First-principles data

r2SCAN run on Y5S7 (space group No. 12), Se_S (site 2 of 4), substituted fraction x = 1/21 finished: lattice constant a = 12.88 Å, unit-cell edge length b = 3.812 Å, c-axis lattice parameter = 11.64 Å, mean dopant-site bond length (CN = 4) = 2.805 Å, relative change in mean atomic volume = 0.638 %
r2SCAN+D3(BJ) run on TaVO5 (space group No. 62), As_O (site 1 of 4), substituted fraction x = 1/20 finished: ΔE_sub = 6.79 eV
PBEsol+DMFT run on TaFe4Al3 (space group P4/mmm) finished: largest persistent d-electron local moment in the paramagnet = 0.929 μ_B, largest unscreened (instantaneous) d-shell local moment = 1.879 μ_B
r2SCAN+SOC run on Hf2IrPd (space group Cmcm), (010) surface, 9.6 Å film (remark: doubtful: it includes the strain energy of another functional's geometry) finished: E_surf = 1.99 J m⁻²
PBEsol run on ordered ZrPtGa0.5Al0.5 (space group No. 38) finished: density of electronic states g(E) within roughly 0.4 eV on either side of the Fermi level = 0.576 states/eV per atom
PBEsol+D3(BJ) run on ordered K0.5Rb1.5Al2As2O (space group No. 1) (remark: doubtful: it includes the strain energy of another functional's geometry) finished: mixing energy relative to Rb2Al2As2O and K2Al2As2O in the C2/m structure = 2.837 meV atom⁻¹
r2SCAN+rVV10 run on Li3SrNb4O12 (space group Im-3), neutral Sr-on-Li antisite, 40-atom cell, from the pure elements finished: formation enthalpy = -0.64 eV
LDA run on FeHgO (space group No. 12) finished: net spin moment = 0.91 μ_B/atom
PET-OMat-S (machine-learned potential) run on Hf5Se4 (space group I4/m), Br substituting for Se, 1 in 12 finished: ΔE_sub = 1.45 eV
SOGGA run on InGa3Al3N7 (space group No. 160), V_Al^{0} (site 1 of 3), 42-atom supercell, elemental reference states (remark: doubtful: it includes the strain energy of another functional's geometry) finished: formation enthalpy = 8.93 eV
HSE06 run on L11 PtCu finished: density of electronic states g(E) within roughly 0.4 eV on either side of the Fermi level = 0.352 states/eV per atom
PBEsol run on MnFe2ZnN (space group P4/mmm) finished: v_t (polycrystal) = 3.850 km/s, elastic Debye temperature θ_D = 589.2 K
HSE06 run on ScIn2Ga3N6 (space group No. 156), Pb_Ga (site 2 of 3), 8.33% Pb substitution finished: calculated ε(lowest unoccupied) − ε(highest occupied) = 0.000 eV
HSE06 run on ordered Cd0.6Zn0.4S(100) surface (space group No. 44), t_film = 5.9 Å finished: valence band maximum below the vacuum level = 6.53 eV
SCAN run on IrSb2(001) surface (space group No. 14), t_film = 6.1 Å (remark: doubtful: it includes the strain energy of another functional's geometry) finished: E_surf = 1.02 J m⁻²
SevenNet-0 (machine-learned potential) run on Zr4CN2O (space group No. 65) finished: v_t (polycrystal) = 3.520 km/s, elastic Debye temperature θ_D = 505.6 K
r2SCAN run on Rb2LaOsO6 (space group No. 225), Ba_La, substituted fraction x = 1/4 (remark: doubtful) finished: ΔE_sub = 2.86 eV
PBEsol run on Ir6Cu6Al11Ga (space group P1), middle pair finished: density of electronic states g(E) within roughly 0.4 eV on either side of the Fermi level = 0.096 states/eV per atom
r2SCAN run on Hf8Si (space group No. 139), Ti_Hf (next to 10 Hf and 2 Si), substituted fraction x = 1/24 finished: density of electronic states g(E) within roughly 0.4 eV on either side of the Fermi level = 0.955 states/eV per atom
PET-MAD-S 1.6 (machine-learned potential) run on HfSn3S4Se4 (space group No. 1), Te_S (site 1 of 3), substituted fraction x = 1/12 (remark: doubtful: it includes the strain energy of another functional's geometry) finished: ΔE_sub = 0.89 eV
HSE06 run on Sr2MgIn2(100) surface (space group No. 127), t_film = 7.9 Å finished: electron work function = 2.61 eV
HSE06 run on NaPd3Ge2 (space group No. 74), Au_Pd (site 2 of 2), substituted fraction x = 1/18 finished: ΔE_sub = 1.19 eV
PBEsol run on pyrochlore lutetium stannate, Cd_Lu, substituted fraction x = 1/8 finished: calculated max. energy gap near E_F = 2.564 eV, calculated ε(lowest unoccupied) − ε(highest occupied) = 0.000 eV
WC run on Al7P3AsSb3 (space group R3m), S substituting for P (site 2 of 3), 1 in 9 (remark: doubtful) finished: net spin magnetic moment per cell = 0.226 μ_B, maximum spin magnetic moment on a single atom = 0.010 μ_B
HSE06 run on α-PbO2 (space group Pbcn), Si substituting for Pb, 1 in 8 finished: calculated max. energy gap near E_F = 0.227 eV, calculated ε(lowest unoccupied) − ε(highest occupied) = 0.227 eV; vs observed: undoped PbO2 (β, P42/mnm): optical gap 1.7 eV
r2SCAN run on NaBa4Ta3O12 (space group No. 229) (remark: doubtful) finished: harmonic mean of the directional hole effective masses = 3.416 m0
r2SCAN run on layered hexagonal MgMoN2, Hf_Mg, substituted fraction x = 1/8 finished: lattice constant a = 2.948 Å, c-axis lattice parameter = 10.48 Å, mean dopant-site bond length (CN = 6) = 2.162 Å, relative change in mean atomic volume = 2.237 %
vdW-DF3-opt2 run on ScPt2Sn (space group No. 194) finished: density of electronic states g(E) within roughly 0.4 eV on either side of the Fermi level = 0.428 states/eV per atom
GFN1-xTB (tight binding) run on Ge5Si7 (space group No. 25) finished: incompressibility = 78 GPa
r2SCAN run on PbCd3Se2TeS (space group No. 42) (remark: doubtful: the cell and its end members may not have kept one structure) finished: mixing energy relative to PbCd3Se2Te2 and PbCd3Se2S2 in the Pmm2 structure = -2.896 meV atom⁻¹
HSE06 run on Cd3HgSeTe3 (space group Cm), (010) surface, 11.3 Å film finished: E_surf = 0.20 J m⁻²
r2SCAN run on TiNb2Ru3(110) surface (space group No. 123), t_film = 4.3 Å finished: average nearest-neighbor distance = 2.585 Å, height difference between the highest and lowest nuclei in the film = 2.243 Å, smallest interatomic separation = 2.574 Å